Simulation summary

At the PET-MAD-S 1.6 (machine-learned potential) level, a neutral N vacancy (next to 3 Nb and 3 Ti) in Ti<sub>2</sub>NbMoN<sub>4</sub> (No. 164) (pure-element reservoirs, 32-atom supercell) shows a defect formation energy of 3.50 eV.